{"compound": "gaseous GaH3(C2H4)", "system": "name: (ethylene)trihydridogallium", "method": "ωB97X-D3(BJ)", "centre-to-ligand Ga–H distance [Å]": 1.570, "centre-to-ligand Ga–C distance [Å]": 2.607, "smallest C2H4-Ga-H angle [degrees]": 95, "largest C2H4-Ga-H angle [degrees]": 96, "smallest H–Ga–H bond angle [°]": 118, "maximum H-Ga-H angle [°]": 119}
{"compound": "gaseous GaH(NMe2)2", "system": "name: bis(dimethylamido)hydridogallium", "method": "ωB97X-D3(BJ)", "centre-to-ligand Ga–H distance [Å]": 1.559, "centre-to-ligand Ga–N distance [Å]": 1.824, "angle between the Ga–H and Ga–N bonds [°]": 119, "bond angle ∠(N–Ga–N) [°]": 122}
{"compound": "gaseous GaHEt2", "method": "PBE0-D3(BJ)", "R(Ga-H), central atom-ligand [Å]": 1.568, "R(Ga-C), central atom-ligand [Å]": 1.968, "intrinsic atomic orbital charge on the central Ga [e]": 0.74, "Q_Bader of the central Ga [e]": 1.25}
{"compound": "gaseous GaH2(OH)", "method": "PBE0-D3(BJ)", "R(Ga-H), central atom-ligand [Å]": 1.540, "R(Ga-O), central atom-ligand [Å]": 1.781, "intrinsic atomic orbital charge on the central Ga [e]": 0.78, "Q_Bader of the central Ga [e]": 1.39}
{"compound": "gaseous GaH3(py)", "system": "py: pyridine", "method": "PBE0-D3(BJ)", "R(Ga-H), central atom-ligand [Å]": 1.569, "R(Ga-N), central atom-ligand [Å]": 2.117, "intrinsic atomic orbital charge on the central Ga [e]": 0.28, "Q_Bader of the central Ga [e]": 1.21}
{"compound": "gaseous GaH2(OEt)⁺", "system": "doublet, cation of: ethoxodihydridogallium", "method": "ωB97X-D3(BJ)", "centre-to-ligand Ga–H distance [Å]": 1.531, "Ga-O internuclear distance [Å]": 1.977, "bond angle ∠(H–Ga–H) [°]": 150, "angle between the Ga–H and Ga–O bonds [°]": 105}
{"compound": "gaseous GaH2(NHtBu)⁻", "system": "doublet, anion of: (tert-butylamido)dihydridogallium", "method": "ωB97X-D3(BJ)", "remark": "the ion is at best metastable", "centre-to-ligand Ga–H distance [Å]": 1.622, "Ga-N internuclear distance [Å]": 1.942, "bond angle ∠(H–Ga–H) [°]": 114, "H-Ga-N bond angle (min.) [°]": 105, "maximum H–Ga–N valence angle [°]": 111}
{"compound": "gaseous GaH2(NHMe)", "system": "name: dihydrido(methylamido)gallium", "method": "ωB97X-D3(BJ)", "centre-to-ligand Ga–H distance [Å]": 1.559, "Ga-N internuclear distance [Å]": 1.813, "bond angle ∠(H–Ga–H) [°]": 127, "H-Ga-N bond angle (min.) [°]": 116, "maximum H–Ga–N valence angle [°]": 117}